Within HSE06 hybrid DFT, Sn at the Nb position (site 3 of 7) in Ti3Nb13 [Amm2] (1/26 substitution) (remark: doubtful: the cells may differ in a second way, such as a distortion that only some of them made, so their differences needn't come from the stated change) is found to have a density of states within about 0.4 eV of the Fermi energy of 1.019 states/eV per atom. TaFeAs [Pnma] was studied in HSE12s, where its density of states within about 0.4 eV of the Fermi energy equals 0.259 states/eV per atom. Within SG4, Si at the Sb position (site 2 of 3) in La2Pd3AuSb4 [C222] (1/12 substitution) is found to have a density of states within about 0.4 eV of the Fermi energy of 0.362 states/eV per atom. Within MS-PBEl, a neutral Al vacancy (site 3 of 5) in ordered LaGa0.5Al3.5 [P4mm] (supercell size: 30 atoms) (remark: doubtful: the average over energy may be far from the value at the Fermi level itself, and can even change the other way) is found to have a density of states within about 0.4 eV of the Fermi energy of 0.434 states/eV per atom. Neutral antisite Rh on the Pt sublattice in Rh2Pt [Pnma] (supercell size: 24 atoms) was studied in BEEF-vdW, where its density of states within about 0.4 eV of the Fermi energy equals 1.601 states/eV per atom. Within r2SCAN meta-GGA, Sc at the Al position (site 1 of 2) in D022 TiAl3 [I4/mmm] (1/27 substitution) is found to have a density of states within about 0.4 eV of the Fermi energy of 0.473 states/eV per atom. Within r2SCAN meta-GGA, neutral antisite Ca on the Si sublattice (site 2 of 3) in Ca2RuPt3Si4 [P-4m2] (supercell size: 40 atoms) is found to have a density of states within about 0.4 eV of the Fermi energy of 0.353 states/eV per atom. Within GGA-PBEsol, neutral interstitial H in SrIrRhO6 [P312] (supercell size: 27 atoms) is found to have a density of states within about 0.4 eV of the Fermi energy of 0.658 states/eV per atom, a spin polarization around the Fermi energy of 3.86 %, a net spin magnetisation per cell of 3.074 μB and a largest local magnetic moment (spin contribution) of 0.444 μB. Within r2SCAN meta-GGA, Co at the Cu position in ZrRh2Cu [Fm-3m] (1/8 substitution) (remark: doubtful: the run may have ended in a false, metastable or unconverged electronic or spin state) is found to have a density of states within about 0.4 eV of the Fermi energy of 0.649 states/eV per atom, a spin polarization around the Fermi energy of -12.94 %, a net spin magnetisation per cell of 3.865 μB and a largest local magnetic moment (spin contribution) of 2.371 μB. Zn substituting for Ni in NiAl3 [Pnma] (1 in 8) was studied in HSE06 hybrid DFT (remark: doubtful), where its density of states within about 0.4 eV of the Fermi energy equals 0.224 states/eV per atom. Co3Sn7 [Im-3m] was studied in HSE06 hybrid DFT, where its density of states within about 0.4 eV of the Fermi energy equals 0.284 states/eV per atom. Within GGA-PBEsol, a neutral Pt vacancy (site 2 of 3) in ordered SrPt2Ga0.5Al1.5 [P-4m2] (supercell size: 30 atoms) is found to have a density of states within about 0.4 eV of the Fermi energy of 0.469 states/eV per atom.